DFT results

Task: estimate the r2SCAN+rVV10 result for Sn on S's site in stibnite Sb2S3 (Pnma) (on the 4c site with 3 Sb neighbours at a mean 2.75 Å).
Answer: closest tin–sulfur distance, charge state 0 2.60 angstrom, Sn off-site displacement, q = 0 0.74 angstrom, closest tin–antimony distance, charge state -2 2.83 angstrom and Sn off-site displacement, q = -2 0.27 angstrom